Ti2SiMoC4 in P3m1 by DFT (PBEsol) → bulk modulus 197 GPa
WPtAg in P4/nmm by EAM (force field) → bulk modulus 122 GPa
ordered KCaP0.5As0.5 in P4mm by DFT (PBEsol) → bulk modulus 24 GPa
Hf3S5Te in P3m1 by rVV10 → bulk modulus 37 GPa
Li5Ni in P-62m by hybrid DFT (HSE06) → bulk modulus 24 GPa
YGa3Al2 in P-3m1 by MACE-MPA-0 (machine-learned potential) → bulk modulus 73 GPa
CsAlH4 in F-43m by PET-OMAD-S (machine-learned potential) → bulk modulus 8 GPa
Hf2N2S in Immm by DFT (PBEsol) → bulk modulus 146 GPa
V2IrCu in P4/mmm by DFT (PBEsol) → bulk modulus 226 GPa
Rb2KInI2Br2 in P2/m by DFT (PBEsol) → bulk modulus 14 GPa
Y2PdCd in P4/mmm by DFT (PBEsol) → bulk modulus 77 GPa
Be4CdS5 in I-4m2 by PET-OMAD-S (machine-learned potential) → bulk modulus 85 GPa